Computed values

Compound, Space group, Method, Shortest distance from Zr to another atom [Å]
Zr2N2O, Pm, PBEsol, 2.126
ordered Hf0.5Zr0.5O2, P21, PBEsol, 2.051